According to LAK, TaWMoN3 in R3, #146 has a density of states within about 0.2 eV of the Fermi energy of 0.499 states/eV per atom.
At the DFT-r2SCAN level, CaMgCu in P4/nmm shows a density of states within about 0.2 eV of the Fermi energy of 0.538 states/eV per atom, an unscreened plasma energy averaged over polarisation directions of 5.686 eV, an intraband plasma frequency ωp (E ∥ ab) of 6.225 eV, a bare c-axis plasma frequency ωp,c of 4.415 eV, a bulk resistivity × MFP, directional mean of 11.45 10⁻¹⁶ Ω m² and an in-plane ρλ product of 9.666 10⁻¹⁶ Ω m².
At the HISS level, MgScCuSn in F-43m, #216 (keeping the MgScPdSn lattice) (remark: doubtful) shows a density of states within about 0.2 eV of the Fermi energy of 0.337 states/eV per atom and a mean magnitude of the group velocity on the Fermi surface of 5.040 10⁵ m/s.
At the DFT (LDA) level, ordered PbGe0.25Sn0.75 in Cmm2, #35 (under uniaxial strain of +3.6% in the [001] direction) shows a density of states within about 0.2 eV of the Fermi energy of 0.199 states/eV per atom, a strain energy of 4.186 meV per atom and a uniaxial stress σ (positive in tension) of 1.031 GPa.
At the BLYP level, HfZrCN in P-6m2, #187 shows a density of states within about 0.2 eV of the Fermi energy of 0.249 states/eV per atom.
According to TPSS, Ti3ZnAl3Si2 in P-62m, #189 (keeping the Sc3ZnAl3Si2 lattice) has a density of states within about 0.2 eV of the Fermi energy of 0.700 states/eV per atom, a spin polarisation of the electronic states near the Fermi level of 12.13 % and a largest local magnetic moment (spin contribution) of 0.217 μB.
At the r²SCAN+rVV10 level, Hf3S2SeTe3 in R3 (-2% biaxial strain in the (0001) plane) shows a density of states within about 0.2 eV of the Fermi energy of 0.170 states/eV per atom.
At the r²SCAN+SOC level, MgLaIrGe2 in I-4m2, #119 shows a density of states within about 0.2 eV of the Fermi energy of 0.459 states/eV per atom.
According to DFT-HSE06, Ba2GaSi in Amm2, #38 has a density of states within about 0.2 eV of the Fermi energy of 0.476 states/eV per atom and a mean magnitude of the group velocity on the Fermi surface of 3.958 10⁵ m/s.
At the MS2 level, TiNbSi in P4/nmm, #129 shows a density of states within about 0.2 eV of the Fermi energy of 0.542 states/eV per atom.
At the rSCAN level, BaPt3Ag2 in P6/mmm, #191 (keeping the BaPt3Cu2 lattice) shows a density of states within about 0.2 eV of the Fermi energy of 0.444 states/eV per atom.
At the DFT (LDA) level, MgScPt in Cmcm, #63 (biaxially strained by -1.5% in the (001) plane) shows a density of states within about 0.2 eV of the Fermi energy of 0.634 states/eV per atom.